{"compound": "Cs2NaNi3RhTe6", "space_group": "R-3m", "system": "temperature: 300, bands: hse06, doping: 19", "method": "Boltzmann transport at a constant relaxation time (r2SCAN's bands fitted to HSE06's, with spin-orbit coupling)", "n-type Seebeck coefficient S (10¹⁹ cm⁻³, 300 K, CRTA) [μV/K]": -401, "m*_cond (10¹⁹ electrons/cm³, 300 K) [m_0]": 0.84, "complexity factor at room temperature under 10¹⁹ cm⁻³ electron doping": 4.4, "maximum n-type power factor at room temperature (τ = 10 fs) [μW/(cm K²)]": 16.0, "peak thermoelectric power factor (PF) for electrons along the most favorable axis at room temperature with a constant relaxation time of 10 fs [μW/(cm K²)]": 19.9, "n-type power factor anisotropy at room temperature (best-axis peak over worst-axis value at the same doping)": 2.4}
{"compound": "SrZrN₂", "space_group": "No. 166", "system": "temperature: 300, bands: hse06, doping: 19", "method": "Boltzmann transport at a constant relaxation time (r2SCAN's bands fitted to HSE06's, with spin-orbit coupling)", "n-type Seebeck coefficient S (10¹⁹ cm⁻³, 300 K, CRTA) [μV/K]": -269, "m*_cond (10¹⁹ electrons/cm³, 300 K) [m_0]": 0.30, "complexity factor at room temperature under 10¹⁹ cm⁻³ electron doping": 4.2, "maximum n-type power factor at room temperature (τ = 10 fs) [μW/(cm K²)]": 9.7, "peak thermoelectric power factor (PF) for electrons along the most favorable axis at room temperature with a constant relaxation time of 10 fs [μW/(cm K²)]": 10.0, "n-type power factor anisotropy at room temperature (best-axis peak over worst-axis value at the same doping)": 1.0}
{"compound": "ordered In₀.₅Al₀.₅Sb", "space_group": "No. 122", "system": "temperature: 300, bands: hse06, doping: 19", "method": "Boltzmann transport at a constant relaxation time (r2SCAN's bands fitted to HSE06's, with spin-orbit coupling)", "n-type Seebeck coefficient S (10¹⁹ cm⁻³, 300 K, CRTA) [μV/K]": -180, "m*_cond (10¹⁹ electrons/cm³, 300 K) [m_0]": 0.13, "complexity factor at room temperature under 10¹⁹ cm⁻³ electron doping": 4.8, "maximum n-type power factor at room temperature (τ = 10 fs) [μW/(cm K²)]": 12.7, "peak thermoelectric power factor (PF) for electrons along the most favorable axis at room temperature with a constant relaxation time of 10 fs [μW/(cm K²)]": 13.3, "n-type power factor anisotropy at room temperature (best-axis peak over worst-axis value at the same doping)": 1.2}